[r2SCAN meta-GGA] In-Zn-O in the amorphous phase (In:Zn at. ratio 1:1), Zn atom (bonded to 4 O; 3.71 Å from the defect) at an O vacancy holding two H (charge +2; as one H on metal and a hydroxyl; the missing O was bonded to 3 In; nearest metals In at 1.9 Å, In at 2.3 Å, In at 2.7 Å, Zn at 3.3 Å and Zn at 3.4 Å) (remark: not checked against measurements; a learned potential made the glass; includes a lasting rearrangement of the glass; without the cell's charged background, about 0.2 eV higher per unit of positive charge; with the core hole its sign may differ): initial-state zinc 1s core-electron binding energy minus its mean value in the film without defects = 0.03 eV, initial-state Zn 1s core-level binding energy shift relative to the same atom in the defect-free structure = -0.33 eV
[r²SCAN+rVV10] CHF3 adsorbed on hydroxylated wurtzite ZnO(0001), with 5.6 bridging OH per nm², coverage 0.92 per nm², intact (remark: the slab has an unscreened polarization field; a bond of the surface opens): E_def(surface) = 0.13 eV, ΔE_def of the adsorbate = 0.02 eV, interaction term of the adsorption energy, with adsorbate and surface in their deformed geometries = -0.57 eV, non-local dispersion part of the adsorption energy = -0.19 eV, adsorption-induced change in zero-point energy = 0.01 eV, highest harmonic wavenumber of the adsorbate = 3004 cm^-1
[r²SCAN+rVV10] Sr/W co-substituted HfO₂ (monoclinic, P21/c) with cation fractions of 3.12% and 3.12%, respectively, fully relaxed, single Hf₃₀SrWO₆₄ SQS: effective number of nearest neighbors of Sr = 6.8, average bond distance of Sr to its bonded neighbors = 2.363 Å, effective number of nearest neighbors of Hf = 6.7, average bond distance of Hf to its bonded neighbors = 2.126 Å, effective number of nearest neighbors of W = 6.3, average bond distance of W to its bonded neighbors = 1.974 Å
[r²SCAN+rVV10] regular Sn-Al bond with added 2 H near the interface of amorphous Al2O3 on SnO(001), 0.7 Å deep in SnO, measured from interface 1 (remark: one site in one model; the passivant doesn't stay bonded at the defect; the defect moves or rebonds away from this site; this method missed its lab check): O-H bond distance, charge state +2 = 0.978 Å, harmonic O–H stretching wavenumber in charge state +2 = 3438 cm^-1, O-H stretch wavenumber with anharmonic correction, charge +2 = 3152 cm^-1, harmonic O-D stretching-mode wavenumber in the +2 charge state = 2503 cm^-1, O-D stretch frequency including anharmonicity, defect charge +2 = 2352 cm^-1
[LC-ωPBE-D3(BJ)/SMD//B3LYP-D4] the aqueous cleavage of the In-O bond of In(OH)2(H2O)-OGa(OH)2(H2O) (a cluster model of an oxide of In, Ga, Zn or Sn, such as IGZO or ITO) by H2O2 (keeping its O-O bond), 3 further explicit waters, etchant at 1 mol/L, a path on which the metal first binds the new group (remark: this method missed its lab check; includes the metal's uptake of water; the metal may hold too few waters; forms with a further bridge, which can be much lower, were left out): relative free energy of the product complex (PC) at 25 °C, with the sum of the isolated reactants set to zero = -19.0 kJ mol⁻¹
[HSE06 hybrid DFT] wurtzite AlN [P6₃mc], zinc at the aluminum position neighboring zinc at the aluminum position, lowest-energy configuration for each charge state (remark: not checked against measurements): relaxation volume of the defect with charge 0 = 8.4 Å³, dE_f/dε for biaxial strain in the (001) plane, tension positive, q = 0 = -265 meV/%, lowest slope of formation energy vs. tensile strain among defect orientations, uniaxial stress along [100], charge 0 = -100 meV/%, dE_f/dε for uniaxial stress ∥ [100] (ε > 0 in tension, q = 0, max. over orientations) = -91 meV/%
[r2SCAN meta-GGA] monoclinic HfO₂, copper interstitial neighboring aluminum at the hafnium position, lowest-energy configuration for each charge state (remark: not checked against measurements): relaxation volume of the defect with charge 0 = 1.3 Å³, dE_f/dε for biaxial strain in the (001) plane, tension positive, q = 0 = 82 meV/%, strain derivative of the defect formation energy under uniaxial tension along [100], charge state 0 = 10 meV/%
[r²SCAN+rVV10] a free-standing (100) film of 6 cation layers cut from polar orthorhombic (Pca21) ZrO2, polar axis c, 1×2 cell, bare, doped with 1 Nb for Zr and 1 N for O per 51 Å² cell, dopants in the second cation layer (remark: this method missed its lab check; the doped film is only metastable with the dopants in the middle): Nb segregation energy relative to the central layer of the film, negative for favorable segregation = -0.164 eV per Nb
[r²SCAN+rVV10] shorted FeCAP made of (111)-oriented Pca21 ZrO₂ and Co(0001) electrodes, hcp cobalt constrained to the film's in-plane cell, film 6 cationic layers thick, one domain, sharp interfaces, polarization defined against the cubic fluorite parent (remark: not checked against measurements): minimum in-plane principal strain applied to the electrode to match the film (positive for tension) = -3.1 %, principal strain ε_max of the electrode constrained to the film lattice (negative if compressive) = -0.5 %
[r2SCAN meta-GGA] near-interfacial C-on-O defect (H added) in Al₂O₃ (amorphous) on In₂O₃(001) (bixbyite), 6.2 Å away from interface 1, within the bixbyite In₂O₃ (remark: one site in one model; the passivant doesn't stay bonded at the defect; its depth differs with its charge; this method missed its lab check): O-H bond distance, charge state +7 = 0.978 Å, harmonic O–H stretching wavenumber in charge state +7 = 3494 cm^-1, O-H stretch wavenumber with anharmonic correction, charge +7 = 3259 cm^-1, harmonic O-D stretching-mode wavenumber in the +7 charge state = 2543 cm^-1, O-D stretch frequency including anharmonicity, defect charge +7 = 2419 cm^-1
[r²SCAN on r²SCAN+rVV10 geometries] adsorbate-free Co(0001), C atom (in C2H6Al; bonded to 3 H and Al; C-Al 1.95 Å) of the adsorbed product of the step AlHMe2 → AlMe2* + H*, adsorbate coverage of 1.19 per nm² (remark: the product may have lower forms): ground-state Bader charge of C = -0.72 e, Bader charge on core-ionised C, counting the hole's positive charge = -1.36 e, screening electrons gained by the adsorbate with the core hole (Bader count, which overstates charge transfer) = 0.56
[HSE06 ΔSCF on r²SCAN geometries] amorphous In-Ga oxide (In:Ga = 1:1), hydroxyl's O at interstitial H (charge -1; with two electrons trapped on metals) (remark: a learned potential made the glass; without the cell's charged background, about 0.2 eV higher per unit of positive charge; some sites may ionize in a larger cell; some sites aren't minima in HSE06; most sites include a lasting rearrangement of the glass; most sites are probably less stable than at charge +1): O 1s core-level binding energy shift relative to the O average in the defect-free film, averaged over the 7 sites bonded to 1 In and 1 Ga = 0.88 eV